When Rh4CoAl5 (space group P4/mmm) is calculated with SevenNet-0 (machine-learned potential), the B0 is 188 GPa.